compound; space group; case; theory; result
L12 Pt3Al; -; +1.6% (001) biaxial strain, out-of-plane dimension fixed; MEAM (force field); "energy relative to the unstrained structure 12.94 meV/atom; mean biaxial stress (tension positive) 8.536 GPa"
In2GaAlN4; Cm; +2.25% uniaxial deformation along [100]; GFN1-xTB (tight binding); "energy relative to the unstrained structure 2.167 meV/atom; applied uniaxial stress (σ > 0 for tension) 2.218 GPa"
ordered Sn0.125Si0.875; P-43m; under biaxial strain of -1% in the (001) plane; AM05; "energy relative to the unstrained structure 2.081 meV/atom; mean biaxial stress (tension positive) -1.503 GPa"
Tl3ClBr2; P-6m2; sheared by +2.25% between the [0001] and [1-100] axes; MACE-MPA-0 (machine-learned potential); "energy relative to the unstrained structure 0.539 meV/atom; shearing stress (τ) 0.202 GPa"
willemite-II trisilicon tetranitride; -; -1.2% uniaxial deformation along [111]; MACE-MPA-0 (machine-learned potential); "energy relative to the unstrained structure 2.241 meV/atom; applied uniaxial stress (σ > 0 for tension) -6.174 GPa"
InGaPAs; R3m; under biaxial strain of -1% in the (0001) plane; PET-OMat-S (machine-learned potential); "energy relative to the unstrained structure 2.079 meV/atom; mean biaxial stress (tension positive) -1.351 GPa"
BaLaCuBO5; P4bm; sheared by +1.5% between the [001] and [100] axes; PET-OMat-S (machine-learned potential); "energy relative to the unstrained structure 0.370 meV/atom; shearing stress (τ) 0.585 GPa"
Pt2NCl; P-4m2; under biaxial strain of -1.6% in the (001) plane; PET-OMat-S (machine-learned potential); "energy relative to the unstrained structure 3.439 meV/atom; mean biaxial stress (tension positive) -2.259 GPa"
tungsten(IV) selenide; -; atomically thin sheet, biaxially strained in plane by +0.5%; Stillinger-Weber (force field); "energy relative to the unstrained structure 0.747 meV/atom; avg. in-plane σ_2D (tension > 0) 0.761 N/m"
WMoCuAl5; P4/mmm; under biaxial strain of -0.8% in the (001) plane; DFT (LDA); "energy relative to the unstrained structure 2.326 meV/atom; mean biaxial stress (tension positive) -3.375 GPa"
In2Ga2Se3Te; P3m1; under biaxial strain of -3% in the (0001) plane; PET-OMat-S+D3(BJ) (machine-learned potential); "energy relative to the unstrained structure 13.03 meV/atom; mean biaxial stress (tension positive) -2.555 GPa"
rock-salt PbTe; Fm-3m; +1% biaxial strain in the (001) plane; DFT-PBEsol; "energy relative to the unstrained structure 2.577 meV/atom; mean biaxial stress (tension positive) 1.214 GPa"